Calculations on ZrSe2 (zirconium selenide) [#166] with r²SCAN+rVV10 yield a rigidity modulus of 17 GPa and a modulus of elasticity of 43 GPa.
With r²SCAN+U+rVV10, we obtain for MgNiO3 [R-3] a rigidity modulus of 103 GPa and a modulus of elasticity of 263 GPa.
Calculations on ordered PdI1.5Br0.5 [#2] with r2SCAN meta-GGA yield a rigidity modulus of 8 GPa and a modulus of elasticity of 19 GPa.
With r2SCAN meta-GGA, we obtain for majindeite (Mg2Mo3O8) a rigidity modulus of 84 GPa and a modulus of elasticity of 217 GPa.
With r2SCAN meta-GGA, we obtain for Pd3SnO8 (palladium tin oxide) [#31] a rigidity modulus of 94 GPa and a modulus of elasticity of 244 GPa.
With r2SCAN meta-GGA, we obtain for Hf2InB2 (hafnium indium boride) [#187] a rigidity modulus of 118 GPa and a modulus of elasticity of 283 GPa.
With r2SCAN meta-GGA, we obtain for Al1 B2 Ga1 O6 [#13] a rigidity modulus of 98 GPa and a modulus of elasticity of 248 GPa.
Calculations on In2Se3 (indium selenide) [#9] with r²SCAN+rVV10 yield a rigidity modulus of 16 GPa and a modulus of elasticity of 41 GPa.
Calculations on V2Mn5Co2Al3 [I4mm] with r2SCAN meta-GGA yield a rigidity modulus of 90 GPa and a modulus of elasticity of 213 GPa.
With r2SCAN meta-GGA, we obtain for Zr3Ni3Sb4 (zirconium nickel antimonide) [#220] a rigidity modulus of 69 GPa and a modulus of elasticity of 176 GPa.
Calculations on B1 C3 N1 Si3 [#160] with DFT (PBEsol) yield a rigidity modulus of 170 GPa and a modulus of elasticity of 390 GPa.
With r2SCAN meta-GGA, we obtain for Ti3N (titanium nitride) [#167] a rigidity modulus of 88 GPa and a modulus of elasticity of 224 GPa.
Calculations on La2 N3 Nb1 O3 Ti1 [#6] with r2SCAN meta-GGA yield a rigidity modulus of 92 GPa and a modulus of elasticity of 232 GPa.
With r²SCAN+rVV10, we obtain for Ba8AgP5 [I-4] a rigidity modulus of 19 GPa and a modulus of elasticity of 49 GPa.
Calculations on trirutile-type Bi2MgO6 with r²SCAN+rVV10 yield a rigidity modulus of 70 GPa and a modulus of elasticity of 181 GPa.
With r2SCAN meta-GGA, we obtain for Ti9Ge2N8 [P-3m1] a rigidity modulus of 149 GPa and a modulus of elasticity of 370 GPa.